[PBEsol] HfSnS4 (Pnc2): average volume per atom = 21.8 Å³/atom
[r2SCAN] cubic MnNiPtAl (F-43m, #216): average volume per atom = 13.5 Å³/atom
[LDA] rhombohedral NiSnSb (R-3m, #166): average volume per atom = 20.0 Å³/atom
[r2SCAN] monoclinic In2Ga4SbP5 (Cm, #8): average volume per atom = 23.2 Å³/atom
[rVV10] trigonal WZrS2Se2 (P3m1, #156), under biaxial strain of +0.8% in the (0001) plane: average volume per atom = 22.3 Å³/atom
[PBEsol] Ti4MoWAl6 (C2/m), -0.8% uniaxial strain along [010]: average volume per atom = 15.3 Å³/atom
[LDA] orthorhombic RuGa2 (Fddd, #70), under 4.5 GPa: average volume per atom = 13.3 Å³/atom
[vdW-DF2] Ga2TeSe (P-6m2), +1.2% uniaxial strain along [11-20]: average volume per atom = 31.7 Å³/atom